First-principles data

| formula | space group | theory | result |
|---|---|---|---|
| NbRhIrGa | I-4m2 | r²SCAN | EFG tensor eigenvalue V$_{zz}$ for Ga 2.92 ×10²¹ V/m²; η of the EFG at Ga 0.00; size of the Ga NMR quadrupolar coupling C$_Q$ 12.1 MHz; highest NQR transition frequency for Ga 6.03 MHz |
| YSc$_3$P$_4$ | #65 | r²SCAN | EFG tensor eigenvalue V$_{zz}$ for Y -0.24 ×10²¹ V/m²; η of the EFG at Y 0.84 |